{"compound": "Br5 Ge1 K2 Tl1", "space_group": "No. 36", "method": "r2SCAN+rVV10", "ΔE_hull [meV atom⁻¹]": 51, "cohesive energy of the solid [eV atom⁻¹]": 2.99, "crystallographic density Dx [g cm⁻³]": 4.30, "formation energy per atom including spin-orbit coupling [eV atom⁻¹]": -1.233}
{"compound": "Ca1 H6 K1 N3", "space_group": "No. 14", "method": "r2SCAN shifted to the HSE06 gap", "refractive index along the b axis at 589 nm": 1.63, "refractive index n at 589 nm for polarisation normal to (100)": 1.63, "refractive index for 589 nm light polarised parallel to the c-axis": 1.71}
{"compound": "Ag1 F12 Fr2 Ga3", "space_group": "No. 166", "method": "DFT-r2SCAN", "average electron effective mass [m_0]": 0.48}
{"compound": "La2SiP", "space_group": "Cmcm", "method": "r2SCAN+rVV10", "5d-projected electron count per La site in the occupied bands": 2.1, "4f-projected electron count per La site in the occupied bands": 0.1, "lanthanum 4f band centre (filled states only, Fermi level at zero) [eV]": -1.97, "3p-projected electron count per Si site in the occupied bands": 2.8, "silicon 3p band centre (filled states only, Fermi level at zero) [eV]": -2.58, "3p-projected electron count per P site in the occupied bands": 3.8}
{"compound": "ordered MnAs0.5P0.5", "space_group": "No. 187", "method": "DFT-r2SCAN", "largest local spin moment inside an integration sphere [Bohr magnetons]": 3.35, "energy change from the most favourable altermagnetic order to the most favourable competing order [meV per magnetic atom]": -108}
{"compound": "Al1 Mo1 W2", "space_group": "No. 40", "method": "DFT-r2SCAN", "Vzz(Mo) [×10²¹ V/m²]": 6.24, "Mo quadrupolar asymmetry parameter ηQ": 0.12, "modulus of the molybdenum nuclear quadrupole coupling e²Qq/h [MHz]": 3.32, "highest-frequency Mo NQR line [MHz]": 0.992, "Vzz(Al) [×10²¹ V/m²]": -0.20, "Al quadrupolar asymmetry parameter ηQ": 0.93}
{"compound": "Ba1 Fe1 N3", "space_group": "No. 12", "method": "DFT-r2SCAN", "volume [A^3/atom]": 18.8}
{"compound": "Y5Zr4Co4", "space_group": "I4/m", "method": "DFT-r2SCAN", "ρλ along the worst axis [×10⁻¹⁶ Ω m²]": 44.0, "spin polarization of the current [%]": 12}
{"compound": "ordered Ag2Ga2.5Al0.5", "space_group": "No. 10", "method": "DFT-r2SCAN", "ε2 at 3 eV excluding the intraband (Drude) term": 11, "ε2 at 5 eV excluding the intraband (Drude) term": 3.2}
{"compound": "Ag1 Ba1 F6 Rh1", "space_group": "No. 149", "method": "DFT-r2SCAN", "effective hole mass parallel to the ab plane [m_0]": 50, "effective mass of holes in the c direction [m_0]": 24}
{"compound": "Rb2TaSBr5", "space_group": "I4mm", "method": "r2SCAN+rVV10 shifted to the HSE06 gap", "theoretical onset energy in excess of the band gap Eg [eV]": 0.53, "direct absorption edge (α = 10 μm⁻¹) [eV]": 3.69, "optical absorption coefficient for vertical transitions at a wavelength of 589 nm [per μm]": 0.00, "ideal PCE at 0.5 μm absorber thickness (direct transitions only) [%]": 3.0}
{"compound": "Ba2 S2 Te2 Zr1", "space_group": "No. 139", "method": "r2SCAN+rVV10 shifted to the HSE06 gap", "RI at 589 nm (polarization ⊥ c)": 3.58, "refractive index for 589 nm light polarised parallel to the c-axis": 3.31}
{"compound": "GdCl4", "space_group": "C2/m", "method": "r2SCAN+rVV10", "ΔE_hull [meV atom⁻¹]": 81, "cohesive energy of the solid [eV atom⁻¹]": 4.02, "crystallographic density Dx [g cm⁻³]": 3.24}
{"compound": "Cr4 Ge1 In1 N2", "space_group": "No. 187", "method": "DFT-r2SCAN", "shortest Cr–N bond length [Å]": 1.97, "shortest Cr–Ge bond length [Å]": 2.62, "shortest Cr–In bond length [Å]": 2.94}
{"compound": "Sr2HfZrO6", "space_group": "Fm-3m", "method": "DFT-r2SCAN", "Vzz(Sr) [×10²¹ V/m²]": 0.00, "Vzz(Hf) [×10²¹ V/m²]": 0.00, "Vzz(Zr) [×10²¹ V/m²]": 0.00, "Vzz(O) [×10²¹ V/m²]": -1.93, "O quadrupolar asymmetry parameter ηQ": 0.00, "modulus of the oxygen nuclear quadrupole coupling e²Qq/h [MHz]": 1.19}
{"compound": "Ag1 Pt6 Rh1", "space_group": "No. 123", "method": "DFT-r2SCAN", "R(450 nm) [%]": 69, "R(550 nm) [%]": 73, "R(633 nm) [%]": 75, "R(650 nm) [%]": 76}
{"compound": "SrIBr2", "space_group": "C2/m", "method": "r2SCAN+rVV10", "VB1–VB2 splitting [eV]": 0.31}
{"compound": "Al4 Ta1 Zr1", "space_group": "No. 216", "method": "DFT-r2SCAN", "R(450 nm) [%]": 55, "R(550 nm) [%]": 52, "R(633 nm) [%]": 55, "R(650 nm) [%]": 53}
{"compound": "Ba6 N1 Pt1 Sb2", "space_group": "No. 14", "method": "r2SCAN+rVV10", "formation energy per atom [eV atom⁻¹]": -0.99}
{"compound": "S6 Sb3 Sc1", "space_group": "No. 11", "method": "r2SCAN+rVV10", "b-axis hole effective mass [m_0]": 0.71, "mh* at 4° from [10−1] [m_0]": 0.82, "mh* at 2° from [101] [m_0]": 2.3}
{"compound": "LaCuNb2O7Cl", "space_group": "P4/mmm", "method": "DFT-r2SCAN", "splitting between the top valence band and the next same-spin band [eV]": 0.64}
{"compound": "Cl8 Hg2 K2 Pt1", "space_group": "No. 12", "method": "r2SCAN + spin-orbit coupling", "r2SCAN gap with SOC [eV]": 1.90}
{"compound": "Cs1 F8 H2 W1", "space_group": "No. 2", "method": "r2SCAN+U shifted to the HSE06 gap", "refractive index at 589 nm in a direction 46° from the b axis": 1.47, "RI at 589 nm (29° from the c axis)": 1.49, "n(589 nm) at 37° from the a axis": 1.51}
{"compound": "ZnCr2TiO6", "space_group": "R3", "method": "r2SCAN+U", "VBM offset between the two spin channels [eV]": 1.07, "opposite-spin CBM relative to the overall CBM [eV]": 0.01}